First-principles data

Q: What does harmonic transition-state theory on rev-vdW-DF2 give for the reaction AlH3* → AlH2* + H* on Al-terminated RuAl(100) (remark: this method missed its lab check on barriers)?
A: The log10 kf(200 °C) in s⁻¹ is 4.9, the log10 kf(300 °C) in s⁻¹ is 6.3, the log10 kf(400 °C) in s⁻¹ is 7.3, the log10 of the backward rate constant in site⁻¹ s⁻¹ at 300 °C and unit coverages is 9.1 and the log10 of the reaction probability per gas-surface collision at 300 °C is 0.0.

Task: estimate the HSE06 ΔSCF on r2SCAN+rVV10 geometries result for a Cl atom (bonded to In of the surface) of the adsorbed product of the step MoO2Cl2 → MoO2Cl* + Cl* on pristine InP (110) facet (0.68 nm⁻² coverage) (remark: not checked against measurements; the product may have lower forms).
Answer: Cl 2p3/2 XPS chemical shift referenced to the Cl atom bonded to Mo in the free MoO2Cl2 molecule -4.00 eV

Task: estimate the HSE result for the Sn monovacancy in free-standing puckered SnSe monolayer (remark: a carrier spreads over the cell; such sites, shapes and spins missed their lab check).
Answer: net magnetic moment from spin at q = -1 1 Bohr magnetons

Q: What does DD-r2SCAN + one-dimensional multiphonon theory with HSE06 coupling give for Ge on N's site in wurtzite GaN [P63mc] (net spin 1 μB at charge +4 and 2 μB at charge +3, in a metastable form at charge +4) (remark: it has rearranged away from the named sites; one charge is never the lowest (negative U); the same atoms are lower as another defect; the spin is unsure; one vibration describes it poorly; from an extrapolated curve; other routes probably dominate; depends on where the coupling is taken; such values missed their lab check badly, and real capture can be far faster)?
A: The σn (direct multiphonon, 300 K, q = +4) is 6.3e-21 cm².